Calculated properties

HSE06-D3(BJ)//r2SCAN+rVV10 gives MoCl5 adsorbed on a full inhibitor layer of bis(dimethylamino)dimethylsilane (bound by SiMe2(NMe2)2 + H* → SiC4H12N* + C2H7N; 1.7 per nm²) on amorphous HfO2 with 6.7 OH per nm² (1.19 nm² cell) (remark: not checked against measurements; its electronic state is in doubt; one patch of a glass that a learned potential made) an energy of molecular adsorption, with negative values meaning bound of -0.89 eV.
r2SCAN ΔSCF on HSE06 geometries predicts that a Si atom (bonded to 3 Si at 2.35 to 2.40 Å; 0.0 Å from the defect's centre; 0.4 Å into the Si from the interface) at a Si dangling bond (backed by three Si, a model of the Pb1 centre) (charge -1; 0.4 Å into the Si from the interface) in a stack of SiO$_2$/Si(001) (remark: atoms' shifts narrowly missed their lab check; one small model of the interface; the frozen core made Si's shifts 12% too large in test molecules) has a Si 2p BE shift (zero at the mean line inside defect-free Si) of -1.47 eV.
r2SCAN with half a core hole gives an O atom (neighbours Ga at 1.83 Å (which has 4 O), Zn at 1.99 Å (4 O), Zn at 2.08 Å (5 O), Ga at 2.21 Å (5 O)) in amorphous In-Ga-Zn oxide (In:Ga:Zn = 1:3:6) (defect-free, quenched sample 2, 1 eV broadening, energy scale calibrated to ZnO's measured peak) (remark: such values missed their lab check; a learned potential made the glass) an O K-edge XANES onset energy at σ = 0.25 Mb of 532.64 eV, a center of mass of the O K-edge XAS spectrum between 528 and 548 eV of 538.86 eV, a photon energy of the 1st of 3 absorption maxima at the oxygen K edge of 535.4 eV, an energy of the 2nd of 3 peaks in the O K-edge XANES of 540.8 eV and an energy position of peak 3 of 3 in the O K-edge absorption spectrum of 543.4 eV.
r2SCAN+rVV10 gives pseudomorphic Fe on monolayer h-BN (1 ML coverage) a Φ of 4.91 eV, a minimum first-layer–substrate N distance of 2.40 Å, an atoms-in-molecules (AIM) charge per atom of the first layer of 0.08 e, a magnitude of the Hirshfeld spin moment per top-layer atom of 2.98 μB and a top-layer d-band center, ε$_d$ − E$_F$ of -1.16 eV.